{"compound": "MnFePt₆", "space_group": "P4/mmm, #123", "method": "r2SCAN meta-GGA", "net spin moment [μB per atom]": 1.18}
{"compound": "Mn₃BN₃", "space_group": "P4/mmm, #123", "method": "GGA-PBEsol", "net spin moment [μB per atom]": 1.17}